crystal  symmetry  system  theory  remark  result
Nb4Pt  C2/m  (100)-oriented surface, 19.9 Å thick film  r2SCAN  -  density of states within about 0.2 eV of the Fermi energy 0.938 states/eV per atom
Ag4Cu  -  (001) surface slab, ~11 Å thick ({103} of the parent tetragonal lattice), outermost Ag replaced by Au  BEEF-vdW  -  density of states within about 0.2 eV of the Fermi energy 0.275 states/eV per atom
Nb2Ru3Al  P4/mmm  (110) surface, 8.7 Å film  HSE06  doubtful  density of states within about 0.2 eV of the Fermi energy 0.363 states/eV per atom
CaRh2Ge2  I4/mmm  -  r²SCAN+rVV10  -  density of states within about 0.2 eV of the Fermi energy 0.289 states/eV per atom
CaIrSn3  I4mm  (100)-oriented surface, 9.5 Å thick film  PBEsol  -  density of states within about 0.2 eV of the Fermi energy 0.502 states/eV per atom
CoSn4  Ccce  (010)-oriented surface, 17.2 Å thick film  PBEsol  doubtful  density of states within about 0.2 eV of the Fermi energy 0.395 states/eV per atom
CuNiPtTa  I-4m2  (100)-oriented surface, 3.8 Å thick film  PBEsol  -  density of states within about 0.2 eV of the Fermi energy 0.480 states/eV per atom
PtSi2Ti  Pmn21  (010)-oriented surface, 16.7 Å thick film  r²SCAN+SOC  -  density of states within about 0.2 eV of the Fermi energy 0.544 states/eV per atom
RhSn4  Ccce  -  LDA  -  density of states within about 0.2 eV of the Fermi energy 0.356 states/eV per atom
Al3Mn2Si2  Cm  -  vdW-DF-cx  -  density of states within about 0.2 eV of the Fermi energy 0.586 states/eV per atom; spin polarization near the Fermi level -14.88 %; largest atomic spin magnetic moment 0.117 μB
AgSb3  R-3m  (10-10)-oriented surface, 12.1 Å thick film  LDA  -  density of states within about 0.2 eV of the Fermi energy 0.340 states/eV per atom
IrRhW2  I4/mmm  (100)-oriented surface, 5.8 Å thick film  BLYP  -  density of states within about 0.2 eV of the Fermi energy 1.060 states/eV per atom